DFT results

* bilayer of α-In2Se3-type In2S3 (fourfold side down) on α-In2Se3-type In2S3 (fourfold side up) in AcBbA AbBcA stacking, under -4% biaxial strain, stacking listed bottom to top, anions in uppercase: DFT-LDA (remark: not checked against measurements; a layer's own planes slip at some shifts, so it may keep its form only by symmetry) energy relative to AcBbA BcCaB stacking 60.49 meV per unit cell, interlayer spacing between the facing atomic planes 3.613 Å
* bilayer of α-In2Se3-type Al2Te3 (fourfold side down) on α-In2Se3-type Al2Te3 (fourfold side up) in AcBbA AbBcA stacking, atomic planes listed from the bottom, A/B/C for anions and a/b/c for cations: optB86b-vdW (remark: not checked against measurements; sensitive to the choice of valence shells) energy relative to AcBbA BcCaB stacking 89.27 meV per unit cell, interlayer spacing between the facing atomic planes 4.224 Å